DFT (r2SCAN) gives HfN4ScTi2 (P6_3/mmc, hexagonal) an E_f of -1.97 eV per atom. DFT (r2SCAN) predicts that high-temperature CCuN has a density of 3.05 g/cm3, an energy relative to the most stable decomposition products of 361 meV atom⁻¹ and a crystal binding energy relative to isolated atoms of 5.08 eV per atom. In the lab, CCuN (phase not stated) shows a density of 2.9 g/cm³ (given as specific gravity). DFT (r2SCAN) predicts that Cu3PaS4 (P-43m, cubic) has an E_f of -0.55 eV per atom. r²SCAN, from the optical spectrum predicts that AsCaPt (P-6m2, hexagonal) has a Drude plasma energy ħω_p of 5.23 eV.